Computed values

We ran r2SCAN+U on InAl2TiO6 (P-1) and found that its density is 4.51 g/cm³ and its energy above competing phases is 30 meV/atom.
We ran r2SCAN on MgPd8Pt71 (P4/m) and found that its density is 20.07 g/cm³, its energy above competing phases is 1 meV/atom, its cohesive energy is 5.52 eV/atom and its states at Fermi level is 1.66 per eV per atom.
We ran r2SCAN on FeNiSi (Pnma) and found that its density is 6.93 g/cm³, its energy above competing phases is 32 meV/atom, its cohesive energy is 5.02 eV/atom and its states at Fermi level is 0.33 per eV per atom.
When LaPtNbO₆ (F4̄3m) is calculated with r2SCAN, the density is 7.23 g/cm³, the energy above competing phases is 184 meV/atom and the cohesive energy is 5.98 eV/atom.